* wurtzite GaN (P63mc), Ca on Ga's site next to Sn on Ga's site, charge +1, spin 1/2, about C1 symmetry, nucleus: Ga with 4 N at 1.92 to 1.99 Å, 1.99 Å from the atom with the most spin: DD-PBE0 on HSE06 geometries nuclear quadrupole coupling constant (NQCC) of gallium-69 25.5 MHz, spin density integrated over the atom's Voronoi cell -0.005 electrons